Computed values

Compound & Symmetry & Case & Method & Result \\
\hline
copper metaborate CuB₂O₄ & - & - & r2SCAN & mean discharge potential against lithium with a lower cut-off of 1.5 V 2.93 V; Li storage capacity down to 1.5 V 359 mAh/g; volume change on Li uptake down to 1.5 V 11 %; theoretical Cu redox share of the capacity, assuming full reduction 100 % \\
CuMnTeO6 & Pnn2 & metal: Li, role: cathode & r²SCAN+U & mean discharge potential against lithium with a lower cut-off of 1.5 V 2.27 V; Li storage capacity down to 1.5 V 862 mAh/g; volume change on Li uptake down to 1.5 V 117 % \\
colquiriite-type LiCaCoF₆ & - & metal: Li, role: cathode & r2SCAN & mean discharge potential against lithium with a lower cut-off of 1.5 V 3.38 V; Li storage capacity down to 1.5 V 366 mAh/g; volume change on Li uptake down to 1.5 V 9 % \\
MgFeF6 & P42nm & metal: Li, role: cathode & r²SCAN+U & mean discharge potential against lithium with a lower cut-off of 1.5 V 3.73 V; Li storage capacity down to 1.5 V 552 mAh/g; volume change on Li uptake down to 1.5 V 10 % \\
Pb₃EuCl₈ & R3̄m & - & r²SCAN+rVV10 & mean discharge potential against lithium with a lower cut-off of 1.5 V 2.06 V; Li storage capacity down to 1.5 V 152 mAh/g; volume change on Li uptake down to 1.5 V 0.0 % \\